DFT results

formula & symmetry & case & method & result \\
\hline
Ca$_{2}$MgCu$_{4}$Ga$_{3}$ & C222 & - & DFT (r2SCAN) & density of states within about 0.4 eV of the Fermi level 0.442 states/eV per atom \\
Ba$_{3}$NbTi$_{2}$O$_{9}$ & P-3m1 & neutral niobium on the barium site (Nb$_{\mathrm{Ba}}$) (site 1 of 2), simulation box of 30 atoms & DFT (r2SCAN) & density of states within about 0.4 eV of the Fermi level 0.300 states/eV per atom \\
spinel Mg$_{2}$VO$_{4}$ & - & platinum on the magnesium site (Pt$_{\mathrm{Mg}}$), site fraction 1/8 & DFT-PBEsol & density of states within about 0.4 eV of the Fermi level 0.367 states/eV per atom; spin polarisation near the Fermi level 69.69 % \\
infinite-layer SrCuO$_{2}$ & P4/mmm & - & AM05 & density of states within about 0.4 eV of the Fermi level 0.265 states/eV per atom \\